Formula & System & Theory & Remark & Log10 of the prefactor of the reaction from the adsorbed state in s⁻¹ (250 °C) & Log10 of the rate constant of the reaction from the adsorbed state in s⁻¹ (250 °C) \\
\hline
bare (110) face of tungsten & reaction BuNH2 → C4H10N* + H* (by N-H scission; BuNH2 = butylamine), 1.13 nm² cell, gas at 10 Pa & transition-state theory on r²SCAN+rVV10 & this method missed its lab check on sticking probabilities; with estimated vibrations & 12.3 & 4.6 \\
bare (0001) face of ruthenium & reaction C5H7O2* + H2 → Hacac + H* at a full inhibitor layer of acetylacetone (enol) (bound by Hacac → C5H7O2* + ½ H2; 2.5 per nm²), 1.57 nm² cell, gas at 10 Pa & transition-state theory on r²SCAN+rVV10 & this method missed its lab check on layers' densities and losses; the adsorbed molecule has a nearly broken bond; with estimated vibrations & 12.4 & 9.4 \\
a-SiO2 (4.1 OH/nm²) & reaction [C2H2N3]* + HfCl4 → Cl* + [C2H2N3]HfCl3 at a full inhibitor layer of 1,2,4-triazole (bound by triazole + OH* → C2H2N3* + H2O; 3.4 per nm²), less one molecule per cell,, 1.45 nm² cell, gas at 10 Pa & transition-state theory on r²SCAN+rVV10 & not checked against measurements; one patch of a glass that a learned potential made; the slab has a lower form; with estimated vibrations & 13.1 & -3.1 \\
amorphous Si3N4 surface with 4.3 NH2 nm⁻² and 4.3 NH nm⁻² & reaction Ru(chd)(CO)3 → RuC9H8O3(NH2)* (in which the surface's Si-N bond parts, with what it took from the surface in brackets; Ru(chd)(CO)3 = tricarbonyl(1,3-cyclohexadiene)ruthenium), 1.16 nm² cell, gas at 10 Pa & transition-state theory on r²SCAN+rVV10 & this method missed its lab check on sticking probabilities; its edge-sharing tetrahedra may be unusually reactive; one patch of a glass that a learned potential made; the slab has a lower form; with estimated vibrations & 11.0 & -5.7 \\
bare (110) face of molybdenum & reaction Ru(dmbd)(CO)3 → Ru(dmbd)(CO)2* + CO* (Ru(dmbd)(CO)3 = tricarbonyl(2,3-dimethylbutadiene)ruthenium), 1.12 nm² cell, gas at 10 Pa & transition-state theory on r²SCAN+rVV10 & this method missed its lab check on sticking probabilities; a lower path may exist & 12.9 & 9.3 \\
a-Al2O3 (7.2 OH/nm²) & reaction O-H* + Mo(PhEt)2 → O-Mo(PhEt)(PhEt·H)* (Mo(PhEt)2 = bis(ethylbenzene)molybdenum) at a full inhibitor layer of aniline (bound by aniline + OH* → C6H6N* + H2O; 4.5 per nm²), less one molecule per cell,, 1.11 nm² cell, gas at 10 Pa & transition-state theory on r²SCAN+rVV10 & not checked against measurements; from a constrained structure, not a true saddle; one patch of a glass that a learned potential made; the slab has a lower form; with estimated vibrations & 12.2 & -53.6 \\
amorphous HfO2 with 6.7 OH per nm² & reaction O-[C4H12NSi]* + Ru(EtCp)2 → O-Ru(EtCp)* + [C4H12NSi]EtCp (Ru(EtCp)2 = bis(ethylcyclopentadienyl)ruthenium) at a full inhibitor layer of bis(dimethylamino)dimethylsilane (bound by SiMe2(NMe2)2 + H* → SiC4H12N* + C2H7N; 1.7 per nm²), 1.19 nm² cell, gas at 10 Pa & transition-state theory on r²SCAN+rVV10 & not checked against measurements; from a constrained structure, not a true saddle; one patch of a glass that a learned potential made; with estimated vibrations & 12.5 & -38.3 \\
bare (111) face of copper & reaction [C4H9S]* + Hf(OiPr)4 → OiPr* + [C4H9S]Hf(OiPr)3 (Hf(OiPr)4 = tetraisopropoxohafnium) at a full inhibitor layer of butanethiol (bound by BuSH → C4H9S* + ½ H2; 6.1 per nm²), less one molecule per cell,, 1.48 nm² cell, gas at 10 Pa & transition-state theory on r²SCAN+rVV10 & not checked against measurements; a higher saddle may lie on the way; a surface atom is drawn up, over an unknown barrier; an inhibitor lifts off the surface, over an unknown barrier; from a constrained structure, not a true saddle; the true top may be higher; with estimated vibrations & 11.9 & -18.2 \\